W at the Σ11 (113) symmetric tilt boundary about [1-10] in fcc Ir (substituting for Ir, 8.16 solute atoms per nm²) was studied in LAK + Landauer transport (remark: the same calculation in r2SCAN missed its lab check on pure metals' clean boundaries; may not be converged), where its specific resistance added to the clean boundary's equals 0.622 fΩ m², its specific resistance equals 0.920 fΩ m², its mean electron reflection probability equals 64.8 % and its Landauer conductance per area equals 0.7045 ×10¹⁵ S/m².

Within r²SCAN + Landauer transport, the P-on-Ni substitutional defect at a CsCl-type NiAl Σ5 (310)[001] symmetric tilt CSL boundary (1.29 solute atoms per nm²) (remark: this method missed its lab check on pure metals' clean boundaries; may not be converged) is found to have a specific resistance added to the clean boundary's of 0.177 fΩ m², a specific resistance of 0.752 fΩ m², a mean electron reflection probability of 42.9 % and a Landauer conductance per area of 0.5711 ×10¹⁵ S/m².

Al substituting for Ru at the Σ3 (111)[1-10] symmetric tilt grain boundary in CsCl-type RuAl (1.62 solute atoms per nm²) was studied in r²SCAN + Landauer transport (remark: this method missed its lab check on pure metals' clean boundaries; may not be converged), where its specific resistance added to the clean boundary's equals 0.46 fΩ m², its specific resistance equals 1.97 fΩ m², its mean electron reflection probability equals 73.2 % and its Landauer conductance per area equals 0.3721 ×10¹⁵ S/m².

Within r²SCAN + Landauer transport, Si substituting for Ti at the (113) twin boundary in C54 TiSi<sub>2</sub> (1.4 solute atoms per nm², with a the shortest axis and c the longest) (remark: this method missed its lab check on pure metals' clean boundaries; may not be converged) is found to have a specific resistance added to the clean boundary's of 0.35 fΩ m², a specific resistance of 2.02 fΩ m², a mean electron reflection probability of 54.9 % and a Landauer conductance per area of 0.2713 ×10¹⁵ S/m².

F at the coherent Σ3 (112)[1-10] twin STGB of Mo (bcc) (interstitial, 1.37 solute atoms per nm²) was studied in LAK + Landauer transport (remark: the same calculation in r2SCAN missed its lab check on pure metals' clean boundaries), where its specific resistance added to the clean boundary's equals 0.159 fΩ m², its specific resistance equals 0.826 fΩ m², its mean electron reflection probability equals 48.8 % and its Landauer conductance per area equals 0.5904 ×10¹⁵ S/m².

Within r²SCAN + Landauer transport, Al at the Σ9 (221)[1-10] symmetric tilt grain boundary in fcc Cu (substituting for Cu, 1.3 solute atoms per nm²) (remark: this method missed its lab check on pure metals' clean boundaries; the solute hardly binds there; the solute's site lies off the boundary plane; may not be converged) is found to have a specific resistance added to the clean boundary's of 0.005 fΩ m², a specific resistance of 0.255 fΩ m², a mean electron reflection probability of 22.5 % and a Landauer conductance per area of 0.8833 ×10¹⁵ S/m².

Within LAK + Landauer transport, O at an interstitial site of the (101)[010] STGB in θ-CuAl<sub>2</sub> (4.34 solute atoms per nm²) (remark: the same calculation in r2SCAN missed its lab check on pure metals' clean boundaries; a lower structure of the clean boundary exists) is found to have a specific resistance added to the clean boundary's of 0.355 fΩ m², a specific resistance of 1.03 fΩ m², a mean electron reflection probability of 49.7 % and a Landauer conductance per area of 0.4812 ×10¹⁵ S/m².

Within r²SCAN + Landauer transport, interstitial-site C at the 70° asymmetric boundary joining (10 -6 -4 1) and (8 -6 -2 -9) grain surfaces in Ru (hcp) (site ranked 2 of 94 from the most stable by a learned potential, 0.99 solute atoms per nm²) (remark: this method missed its lab check on pure metals' clean boundaries) is found to have a specific resistance added to the clean boundary's of -0.037 fΩ m², a specific resistance of 0.722 fΩ m², a mean electron reflection probability (incident from the (10 -6 -4 1) grain) of 50.3 %, a mean electron reflection probability (incident from the (8 -6 -2 -9) grain) of 56.3 % and a Landauer conductance per area of 0.7374 ×10¹⁵ S/m².